monoclinic B4N2PAs [Cm] by vdW-DF-cx => density of states within about 0.2 eV of the Fermi level 0.140 states/eV per atom
tetragonal VNi2Al [P4/mmm], -2% biaxial strain parallel to (001) by r2SCAN => lattice constant a 2.597 Å, lattice constant c 6.857 Å, density 7.014 g/cm³, mean distance to the nearest neighbour 2.489 Å, shortest distance from Al to its first shell of neighbours 2.466 Å, longest distance from Al to its first shell of neighbours 2.597 Å
tetragonal AgRbLi2Te2 [P4mm] by vdW-DF => lowest optical phonon at the zone centre (negative if imaginary) 46.60 cm⁻¹
tetragonal ordered Sr0.5Ca0.5Ni4Sn2 [I422], +1.6% biaxial strain parallel to (110) by r2SCAN => lattice constant a 7.734 Å, lattice constant c 7.875 Å, density 7.565 g/cm³, mean distance to the nearest neighbour 2.589 Å, shortest distance from Ca to its first shell of neighbours 3.006 Å, longest distance from Ca to its first shell of neighbours 3.111 Å
hexagonal Co12Cu3Pd [P-6m2] by r2SCAN => density of states within about 0.4 eV of the Fermi level 0.758 states/eV per atom, spin polarisation near the Fermi level -66.65 %, largest spin moment on one atom 1.929 μB
Pb7Se3Te4 [R-3m], R-3m order with 14% unlike pairs by MACE-MPA-0 (machine-learned potential) => energy relative to the R3m order 0.521 meV/atom
K2TiWN4 [I-4] by MS-PBEl => hole mass (harmonic mean over directions) 0.868 m_e
tetragonal carbon dioxide [P4_2/mnm], under an applied pressure of 2 GPa by LDA => calculated band gap 6.40 eV
tetragonal CuPS3 [P4_2/mnm] by LDA (remark: doubtful: the result may have an error that comes from the set-up or the analysis) => electron effective mass 1.80 electron masses
Pb2MgZn3S6 [Pm] by PET-OMat-S (machine-learned potential) => shear modulus (Hill average) 20.30 GPa, Young's modulus (Hill average) 53.71 GPa, Poisson's ratio (Hill average) 0.323, longitudinal speed of sound in a polycrystal 4.011 km/s, transverse speed of sound in a polycrystal 2.050 km/s, elastic Debye temperature 238.0 K
anti-K2NiF4-type K4OBr2 by HSE06@PBE => calculated smallest direct gap 2.482 eV
rhombohedral Mg3Al2S5Se [R3] by HSE06 => calculated smallest direct gap 3.808 eV
tetragonal Sc2PdGa2 [P4/mbm] by HSE06 => calculated band gap 0.00 eV
tetragonal ordered NaIn0.5Ga0.5Se2 [I-4] by HSE06 => calculated band gap 2.62 eV
rhombohedral Ca2Rh3Pt [R-3m] by HSE06 => calculated band gap 0.00 eV
monoclinic As4Se5 [P2_1/m], fixed As4S5 cell by HSE12s => calculated band gap 1.89 eV
tetragonal Pb2ZrO2Se2 [I4/mmm] by PBEsol => calculated band gap 1.02 eV
rhombohedral ordered Mg0.25Hg0.75S0.5Se0.5 [R3m], under biaxial strain of +2% in the (0001) plane, other dimensions fixed by HSE06 => calculated smallest direct gap 0.440 eV
trigonal ordered SnS0.2SeTe0.8 [P3m1] by TM => density of states within about 0.4 eV of the Fermi level 0.268 states/eV per atom
hexagonal UCuGa [P-62m] by PBEsol => lowest optical phonon at the zone centre (negative if imaginary) 46.27 cm⁻¹
RuAl3 [P63/mmc], -1% biaxial strain in the (11-20) plane by r2SCAN => density of states within about 0.2 eV of the Fermi level 0.249 states/eV per atom, energy relative to the unstrained cell 3.002 meV/atom, mean in-plane stress, positive in tension -3.142 GPa
LaW2SiGeC [P4mm] by HSE06 (remark: without LO-TO splitting) => highest zone-center phonon 584 cm⁻¹
C30H12O4 [P-1], at 6 GPa by r2SCAN+D3(BJ) => electron effective mass 1.89 electron masses
monoclinic cobalt digermanide [C2/m] by r2SCAN => formation energy 0.03 eV per atom
rhombohedral copper aluminium disulphide [R-3m] by DD-r2SCANH+SOC => calculated smallest direct gap 3.541 eV; vs lab value: CuAlS2 (I-42d): band gap 3.6 eV (direct)
MgMoN2 [P63/mmc], +3% biaxial strain in the (0001) plane, other dimensions held by PBEsol (remark: doubtful: the gap is so narrow that the bands may be inverted) => electron effective mass 0.55 electron masses
tetragonal VCoGe2 [P4/nmm] by PBEsol+DMFT => largest lasting moment of a d shell in the paramagnet 0.433 μB, largest instantaneous moment of a d shell 1.945 μB, mass enhancement of the quasiparticles 1.438
orthorhombic Pd3Cu3Au2 [Cmmm], -1% biaxial strain parallel to (001) by r2SCAN => longest distance from Cu to its first shell of neighbours 2.855 Å, strain normal to the (001) plane 1.408 %
orthorhombic YBO2Se [Cmc2_1], uniaxial [010] strain of +2.4%, laterally clamped by PBEsol => energy relative to the unstrained cell 2.101 meV/atom, uniaxial stress, positive in tension 1.649 GPa
rhombohedral ordered In0.4Ga0.6P0.8Sb0.2 [R3m] by r2SCAN+rVV10 => calculated band gap 0.00 eV
triclinic NaSbV4O12 [P-1] by PBEsol => formation energy -2.22 eV per atom
trigonal Zr7W6O30 [P3] by HSE06 => calculated band gap 0.00 eV